Simulation summary

When AgAl₃CoNi (P4mm, #99) is calculated with GGA-PBEsol, the DOS within ~0.4 eV of EF is 0.394 states/eV per atom, the spin polarisation in the vicinity of the Fermi level is 5.90 %, the highest spin moment of any atom is 0.451 μB and the energy relative to the I4/mmm ordering with 100% unlike pairs is -13.72 meV/atom.

When Ni₇PdSi₈ (Cm, #8) (+1% biaxial strain in the (010) plane) is calculated with r2SCAN meta-GGA, the DOS within ~0.4 eV of EF is 0.283 states/eV per atom, the strain energy per atom is 1.240 meV/atom and the mean biaxial stress (tension positive) is 1.197 GPa.

We ran HSE06+D3(BJ) on C4N5S3 (P-1) (-2% uniaxial strain along [010]) and found that its DOS within ~0.4 eV of EF is 0.154 states/eV per atom.

We ran r2SCAN meta-GGA on BiIn₂PbZr₁₂ (Fm3̄, #202) (remark: doubtful: the average over energy may be far from the value at the Fermi level itself, and can even change the other way) and found that its DOS within ~0.4 eV of EF is 1.152 states/eV per atom.

When FePd2PtNi4 (Pm) is calculated with BEEF-vdW, the DOS within ~0.4 eV of EF is 1.152 states/eV per atom, the spin polarisation in the vicinity of the Fermi level is -55.30 % and the highest spin moment of any atom is 3.073 μB.

We ran GGA-PBEsol on Cr4TiSe8 (P-3m1) and found that its DOS within ~0.4 eV of EF is 0.474 states/eV per atom, its spin polarisation in the vicinity of the Fermi level is 45.08 % and its highest spin moment of any atom is 2.569 μB.

We ran GGA-PBEsol on AgGa₆Sn (Amm2, #38) and found that its DOS within ~0.4 eV of EF is 0.374 states/eV per atom.

When NbMn2Ga (Fm-3m) (spins alternating (001) planes) is calculated with GGA-PBEsol, the DOS within ~0.4 eV of EF is 1.377 states/eV per atom, the highest spin moment of any atom is 0.000 μB and the energy difference ΔE with respect to the ferromagnetically initialised state is 108.6 meV per Mn atom.

We ran optB88-vdW on MnPt₃Se₈ (C2/m, #12) and found that its DOS within ~0.4 eV of EF is 0.332 states/eV per atom, its spin polarisation in the vicinity of the Fermi level is -12.00 % and its highest spin moment of any atom is 3.224 μB.

We ran PBEsol+SOC on USb2 (Pnma) and found that its DOS within ~0.4 eV of EF is 1.880 states/eV per atom, its highest spin moment of any atom is 1.650 μB and its maximum magnitude of the site-projected orbital moment is 2.773 μB. When USb2 (ZrSiS type, P4/nmm) is measured, the ordered moment is 1.9 μB (for U).

When OSb₃Se₃ (P6₃/m, #176) is calculated with DFT-LDA (remark: doubtful), the DOS within ~0.4 eV of EF is 0.305 states/eV per atom.

We ran r2SCAN meta-GGA on In₄Se₈Sn (R3m, #160) (+3% uniaxial strain along [1-100], other dimensions held) and found that its DOS within ~0.4 eV of EF is 0.369 states/eV per atom, its strain energy per atom is 5.172 meV/atom and its applied uniaxial stress (σ > 0 for tension) is 2.009 GPa.

When CoGaGe (Pnma) (-2.25% biaxial strain in the (001) plane, other dimensions held) is calculated with vdW-DF-cx, the DOS within ~0.4 eV of EF is 0.567 states/eV per atom.

When CoFe₆Ni₄Pt (Amm2, #38) is calculated with GAM, the DOS within ~0.4 eV of EF is 0.805 states/eV per atom, the spin polarisation in the vicinity of the Fermi level is -65.69 % and the highest spin moment of any atom is 2.879 μB.

When ordered Nb₃In₀.₂₅Al₀.₇₅ (Pmmm, #47) is calculated with GGA-PBEsol, the DOS within ~0.4 eV of EF is 1.200 states/eV per atom.

When Sn₄V (I4̄2m, #121) (+2% uniaxial strain along [100]) is calculated with r2SCAN meta-GGA, the DOS within ~0.4 eV of EF is 0.406 states/eV per atom and the highest spin moment of any atom is 1.944 μB.

When Co₈NiRu₂ (C2/m, #12) is calculated with GGA-PBEsol, the DOS within ~0.4 eV of EF is 1.430 states/eV per atom, the spin polarisation in the vicinity of the Fermi level is -22.68 % and the highest spin moment of any atom is 1.501 μB.

We ran GGA-PBEsol on La6Co2Pd (P-31m) (P-31m order with 67% unlike pairs) and found that its DOS within ~0.4 eV of EF is 1.096 states/eV per atom.

We ran GGA-PBEsol on CdWSe4 (P2/c) and found that its DOS within ~0.4 eV of EF is 0.344 states/eV per atom.

When Sr6TaSe8 (Fm-3m) is calculated with GGA-PBEsol, the DOS within ~0.4 eV of EF is 0.441 states/eV per atom.

We ran HSEsol on AgAl₃Au₂In (Amm2, #38) and found that its DOS within ~0.4 eV of EF is 0.323 states/eV per atom.

We ran DFT-LDA on HfZr2SnTe8 (P2/m) and found that its DOS within ~0.4 eV of EF is 0.367 states/eV per atom.

When CuV3O8 (C2/m) (+1% biaxial strain in the (010) plane) is calculated with DFT-LDA, the DOS within ~0.4 eV of EF is 0.544 states/eV per atom and the highest spin moment of any atom is 0.000 μB.

When ReNb2WSe8 (Pmm2) is calculated with HSE06+D3(BJ) (remark: doubtful: the cells may be in different spin or electronic states, so their differences needn't come from the stated change), the DOS within ~0.4 eV of EF is 0.195 states/eV per atom.